Simulation summary

Ir<sub>2</sub>InCd (P4/mmm) by HSE06 hybrid DFT (remark: without LO-TO splitting) => top zone-centre optical mode 200 cm⁻¹
Ti<sub>3</sub>TaCN<sub>3</sub> (P4/mmm) by GFN1-xTB (tight binding) => compression modulus 261 GPa
Li<sub>2</sub>PbGeS<sub>3</sub>Se (Cm), -1% biaxial strain in the (010) plane by r2SCAN meta-GGA => volume per atom 21.5 Å³/atom
VBiO5 (C2/c), on the lattice of VSbO5 by DFT (PBEsol) => lowest Γ-point phonon frequency excluding acoustic modes (imaginary reported as negative) 21.74 cm⁻¹
Cr<sub>2</sub>Sn (I4/mmm) by HSE06 hybrid DFT => c<sub>13</sub> 127.8 GPa, c<sub>33</sub> 320.4 GPa, c<sub>44</sub> 101.2 GPa, Poisson's ratio (Hill) 0.269, longitudinal acoustic velocity (polycrystalline average) 6.187 km s⁻¹, v<sub>t</sub> (polycrystal) 3.476 km s⁻¹
ordered CdSe<sub>0.75</sub>Te<sub>0.25</sub> (P3m1) by PBEsol+D3(BJ) (remark: doubtful: it includes the strain energy of another functional's geometry) => formation enthalpy -0.40 eV/atom
WNi<sub>2</sub>Au (P4/mmm) by DFT-LDA => formation enthalpy -0.01 eV/atom
L10 AuCu (P4/mmm) by optB88-vdW (remark: doubtful) => Fermi velocity averaged over the Fermi surface 9.372 10⁵ m/s
W3Si4 (I4/mmm), +2.25% shear strain between [110] and [001] by r2SCAN meta-GGA => nearest-neighbor distance averaged over all atoms 2.559 Å, shortest Si–X distance (X in the first shell) 2.543 Å, first-shell Si bond distance (max.) 3.182 Å
Na2In3Br4Cl (C2/m) by DFT (PBEsol) => volume per atom 30.1 Å³/atom
MoTlOCl<sub>4</sub> (C2), -0.75% biaxial strain in the (100) plane by rVV10 => maximum local spin moment 0.458 μB, strain energy E<sub>s</sub> 0.399 meV/atom, average in-plane stress (tensile positive) -0.362 GPa
Nb<sub>7</sub>Au (P4/mmm) by MACE-MPA-0 (machine-learned potential) => lowest Γ-point phonon frequency excluding acoustic modes (imaginary reported as negative) 91.88 cm⁻¹
B<sub>3</sub>P<sub>2</sub>Sb (P3m1), -1.5% biaxial strain in the (0001) plane by PET-OMat-S (machine-learned potential) => volume per atom 13.6 Å³/atom
InPbI<sub>2</sub>Br (Cm) by r2SCAN meta-GGA => mean nearest-neighbour (NN) separation for lead 2.979 Å
ScBi<sub>2</sub>SbS<sub>6</sub> (P1), -2.4% uniaxial strain along [001] by HSE06 hybrid DFT => calculated electronic band gap 2.28 eV
MgCdZn<sub>5</sub>Te<sub>7</sub> (R3m) by DFT (PBEsol) => formation enthalpy -0.44 eV/atom
CaSnTe<sub>2</sub> (P4/mmm), -3% biaxial strain in the (001) plane by DFT (PBEsol) => volume per atom 29.5 Å³/atom
VIr<sub>2</sub>Ga (Fm-3m) by PET-OMat-S (machine-learned potential) => formation enthalpy -0.32 eV/atom
ordered Rb<sub>2</sub>S<sub>0.5</sub>Se<sub>0.5</sub> (R-3m) by rVV10 (remark: without LO-TO splitting) => top zone-centre optical mode 164 cm⁻¹
NbCu<sub>5</sub> (F-43m), at 6 GPa by PET-OMat-S (machine-learned potential) => volume per atom 12.5 Å³/atom
Sr2Ru4Si2AsP (Amm2) by r2SCAN meta-GGA => N(E) within ~0.4 eV of E<sub>F</sub> 0.429 states/eV per atom, maximum zone-centre vibrational frequency of the computational cell 403.7 cm⁻¹, formation energy referenced to the I4mm phases of SrRu<sub>2</sub>SiP and SrRu<sub>2</sub>SiAs -0.925 meV/atom
In2Ga2SbAs3 (P4mm) by HSE06 hybrid DFT => calculated electronic band gap 0.00 eV
CaMgSe<sub>2</sub> (R3m) by HSE06 hybrid DFT (remark: doubtful: it includes the strain energy of another functional's geometry) => energy difference ΔE with respect to the R-3m phase 76.74 meV/atom
RuCoGaGe (F-43m) by MACE-MPA-0 (machine-learned potential) => Voigt–Reuss–Hill shear modulus 58.26 GPa, modulus of elasticity (Hill average) 159.2 GPa, c<sub>11</sub> 283.8 GPa, c<sub>12</sub> 156.9 GPa, c<sub>44</sub> 55.02 GPa, Poisson's ratio (Hill) 0.367